Calculated properties

Formula & Symmetry & Method & E$_f$ [eV per atom] & observed \\
\hline
Cu$_4$KMgO$_{13}$V$_3$ & P2$_1$/m & r2SCAN meta-GGA & -1.95 & - \\
CeCd2I8 & C2/m, No. 12 & r²SCAN+rVV10 & -0.89 & - \\
Mg8Ga2Ge & C2/m & r2SCAN meta-GGA & -0.12 & - \\
Ti6TaAl5 & Cmmm & r2SCAN meta-GGA & -0.35 & - \\
Rb3ScTa2O8 & P-3m1 & r2SCAN meta-GGA & -2.87 & - \\
H$_8$K$_8$Pd$_3$ & C2/m & r2SCAN meta-GGA & -0.27 & - \\
AlIn & P2$_1$/m & r2SCAN meta-GGA & 0.11 & - \\
AgNpBr6 & C2/m & r²SCAN+rVV10 & -1.12 & - \\
Fe$_3$O$_{12}$Te$_4$ & P2$_1$/c & r²SCAN+U & -1.35 & - \\
Ta$_2$Tc & I4/mmm & r2SCAN meta-GGA & -0.45 & - \\
Cu$_2$MnTe$_4$Tl & I-42m & r²SCAN+rVV10 & -0.21 & - \\
Br$_6$CdTl$_4$ & P4/mnc & r²SCAN+rVV10 & -0.99 & - \\
KCuRu2O8 & R-3 & r2SCAN meta-GGA & -0.98 & - \\
BiFrS$_2$ & R-3m & r²SCAN+rVV10 & -0.89 & - \\
MgGa2 & Cmmm & r2SCAN meta-GGA & -0.07 & MgGa2 (phase not stated): formation enthalpy = -34.2 kJ/mol (referred to solid Mg and solid Ga) \\
MnO$_8$RaS$_2$ & C2/m & r²SCAN+U & -2.16 & - \\